{"formula": "α-cristobalite SiO2(101) with 4.9 single silanols per nm²", "case": "N atom (in C6H18HfN3; bonded to 2 C and Hf; one of 2 alike) of the adsorbed product of the step O-Hf(NEtMe)3* + NH3 → O-Hf(NH2)(NEtMe)2* + HNEtMe (earlier: Hf(NEtMe)4 binds at O-H and loses NEtMe as HNEtMe), coverage 0.61 per nm²", "xc": "HSE06 ΔSCF on r²SCAN+rVV10 geometries", "remark": "not checked against measurements; the product may have lower forms", "core-level N 1s binding-energy shift (relative to N bonded to 2 C and Hf in gaseous Hf(NEtMe)4) [eV]": 0.06}